Computed values

Rh₅B₄(0001) surface (P6₃/mmc), top layer Rh, then B by DFT (r2SCAN) => surface relaxation Δz of the outer Rh atoms (relative to the slab center, outward positive) 0.00 Å
TiGeO₄ (Cmmm), native germanium interstitial (Geᵢ) by hybrid DFT (HSE06) => E(3+/4+) - E_VBM 2.59 eV, E_CBM - E(3+/4+) 0.30 eV
La3Cu (Cmcm), (010) surface, ending in La over 2 La by DFT (r2SCAN) => tensile surface stress τ averaged over in-plane directions 0.2 N/m
Y₂CS(101̄4) surface (R3̄m), top layer Y, then CS, from the bulk band edges by hybrid DFT (HSE06) => E_vac − E_VBM 3.86 eV
RhNi₂Fe(001) surface (P4/mmm), top layer FeRh, then 2 Ni and, on the other side, top layer 2 Ni, then FeRh by DFT (r2SCAN) => avg. surface energy γ_s 2.52 J m⁻², average isotropic surface stress (positive = tensile) 2.0 N/m
SnTe₃O₈ (Ia3̄), antimony at the tin position (Sb_Sn) by hybrid DFT (HSE06) => E(1-/1+) - E_VBM 3.49 eV, E_CBM - E(1-/1+) 1.16 eV
Sn2P2S6 (P21/c), (011) surface, ending in SnS over 2 S, from the bulk band edges by DFT (r2SCAN) => E_vac − E_VBM 5.98 eV
SnHgAg₂Te₃S (Cm), tin vacancy (V_Sn) by r2SCAN+rVV10 with HSE06 band edges => zero-phonon line (ZPL) for hole capture at q = -2 0.30 eV, Franck-Condon shift d_FC for capture of a hole by a center of charge -2 0.07 eV, free-to-bound emission peak (radiative hole capture, initial q = -2) 0.23 eV, emission FWHM at 300 K for hole capture in charge state -2 0.14 eV